Calculations on MgMnSe₂ (P4/mmm, tetragonal) (periodic 1/1 multilayer) with HSE06 (remark: not the ground state) yield a calculated band gap E_g of 1.09 eV.
With r2SCAN, we obtain for ordered Mo₁.₅W₁.₅Si (R32, rhombohedral) (periodic 1/1 multilayer) a calculated band gap E_g of 0.00 eV.